DFT results

ZrTi3Si2Ge2 (Pmm2) was studied in GGA-PBE, where its mass per unit volume equals 5.515 g cm⁻³, its ⟨d$_{NN}$⟩ equals 2.645 Å, its length of lattice vector a equals 3.747 Å, its b-axis lattice constant equals 7.528 Å, its c lattice constant equals 4.657 Å and its mean distance between the zirconium site and the 12 closest atoms equals 2.911 Å.
monoclinic LuScTa$_2$O$_8$ (P2) ((001) plane strained biaxially by -2.25%) was studied in rSCAN, where its calculated VBM–CBM gap equals 4.56 eV.
Within PET-OMat-S (machine-learned potential), AuLi5Cl6 (R3) is found to have an average volume per atom of 21.9 Å3/atom.
Within PET-OMat-S+D3(BJ) (machine-learned potential), trigonal Y$_3$Sc$_2$InN$_6$ (P3m1) is found to have an enthalpy of formation of -1.62 eV per atom.